## cubic scandium sesquioxide (Ia-3, #206), N replacing O complexed with N replacing O, charge +3, C1 symmetry, atom: one of the defect's two N, with 1 N and 3 Sc as neighbours
r2SCAN results
largest eigenvalue of the on-site force-constant matrix (all other atoms held fixed): 93.2 eV/Å²
intermediate principal value of the onsite force-constant tensor Φ<sub>ii</sub> (all other atoms clamped): 7.67 eV/Å²
on-site IFC (softest axis, other atoms fixed): 0.96 eV/Å²

## diamond cubic Si (Fd-3m), Ga on Si's site next to interstitial Li, charge 0, C3v symmetry, atom: the defect's Li, with 1 Ga and 9 Si as neighbours
r2SCAN results
largest eigenvalue of the on-site force-constant matrix (all other atoms held fixed): 4.47 eV/Å²
intermediate principal value of the onsite force-constant tensor Φ<sub>ii</sub> (all other atoms clamped): 3.70 eV/Å²
on-site IFC (softest axis, other atoms fixed): 3.68 eV/Å²

## zircon (ZrSiO<sub>4</sub>), H at an interstitial site complexed with H at an interstitial site, charge 0, C2 symmetry, atom: the other of the defect's two H, with 1 H and 1 Zr as neighbours
r2SCAN results
largest eigenvalue of the on-site force-constant matrix (all other atoms held fixed): 37.3 eV/Å²
intermediate principal value of the onsite force-constant tensor Φ<sub>ii</sub> (all other atoms clamped): 3.67 eV/Å²
on-site IFC (softest axis, other atoms fixed): 2.32 eV/Å²
decrease in harmonic zero-point energy on replacing hydrogen with deuterium: 74 meV

## zinc-blende aluminium arsenide (F-43m, #216), C replacing As complexed with an As monovacancy, charge +2, Cs symmetry, atom: the defect's C, with 4 Al as neighbours
r2SCAN results
remark: the structure may be metastable in r2SCAN
largest eigenvalue of the on-site force-constant matrix (all other atoms held fixed): 18.0 eV/Å²
intermediate principal value of the onsite force-constant tensor Φ<sub>ii</sub> (all other atoms clamped): 14.5 eV/Å²
on-site IFC (softest axis, other atoms fixed): 12.2 eV/Å²

## 3C-carborundum, Si interstitial, 3C polytype, charge +3, Td symmetry, atom: the defect's Si, with 4 C and 6 Si as neighbours
r2SCAN results
remark: a nearby empty level may soften the modes too much
largest eigenvalue of the on-site force-constant matrix (all other atoms held fixed): 31.4 eV/Å²
intermediate principal value of the onsite force-constant tensor Φ<sub>ii</sub> (all other atoms clamped): 29.5 eV/Å²
on-site IFC (softest axis, other atoms fixed): 25.5 eV/Å²

## wurtzite AlN (P63mc), Hf on Al's site next to interstitial H, charge 0, Cs symmetry, atom: the defect's H, with 2 Al, 1 Hf and 1 N as neighbours
r2SCAN results
largest eigenvalue of the on-site force-constant matrix (all other atoms held fixed): 13.0 eV/Å²
intermediate principal value of the onsite force-constant tensor Φ<sub>ii</sub> (all other atoms clamped): 7.91 eV/Å²
on-site IFC (softest axis, other atoms fixed): 5.89 eV/Å²
decrease in harmonic zero-point energy on replacing hydrogen with deuterium: 83 meV

## 2H-moly disulfide (P6<sub>3</sub>/mmc, #194), N replacing S complexed with O replacing S, 2H polytype, at the measured lattice, charge -1, C3v symmetry, atom: the defect's O, with 3 Mo and 1 N as neighbours
r2SCAN results
largest eigenvalue of the on-site force-constant matrix (all other atoms held fixed): 20.1 eV/Å²
intermediate principal value of the onsite force-constant tensor Φ<sub>ii</sub> (all other atoms clamped): 10.9 eV/Å²
on-site IFC (softest axis, other atoms fixed): 10.8 eV/Å²

## zinc-blende ZnS (F-43m, #216), P replacing S, charge -1, Td symmetry, atom: the defect's P, with 4 Zn as neighbours
r2SCAN results
largest eigenvalue of the on-site force-constant matrix (all other atoms held fixed): 14.2 eV/Å²
intermediate principal value of the onsite force-constant tensor Φ<sub>ii</sub> (all other atoms clamped): 14.2 eV/Å²
on-site IFC (softest axis, other atoms fixed): 14.2 eV/Å²

## c-boron nitride, C replacing N complexed with a N monovacancy, charge +2, Cs symmetry, atom: the defect's C, with 4 B as neighbours
r2SCAN results
largest eigenvalue of the on-site force-constant matrix (all other atoms held fixed): 53.9 eV/Å²
intermediate principal value of the onsite force-constant tensor Φ<sub>ii</sub> (all other atoms clamped): 46.1 eV/Å²
on-site IFC (softest axis, other atoms fixed): 27.2 eV/Å²

## hexagonal lanthanum sesquioxide (P-3m1, #164), Si replacing La complexed with H at an interstitial site, charge +2, C1 but nearly Cs symmetry, atom: the defect's Si, with 4 O as neighbours
r2SCAN results
remark: may depend on the cell's size and k-points
largest eigenvalue of the on-site force-constant matrix (all other atoms held fixed): 44.7 eV/Å²
intermediate principal value of the onsite force-constant tensor Φ<sub>ii</sub> (all other atoms clamped): 41.8 eV/Å²
on-site IFC (softest axis, other atoms fixed): 35.8 eV/Å²

## monoclinic gallium sesquioxide, Li replacing Ga complexed with Si replacing Ga, charge -1, at a 4-fold site of Ga and a 6-fold site of Ga, C1 symmetry, atom: the defect's Si, with 4 O as neighbours
r2SCAN results
largest eigenvalue of the on-site force-constant matrix (all other atoms held fixed): 50.1 eV/Å²
intermediate principal value of the onsite force-constant tensor Φ<sub>ii</sub> (all other atoms clamped): 39.7 eV/Å²
on-site IFC (softest axis, other atoms fixed): 36.5 eV/Å²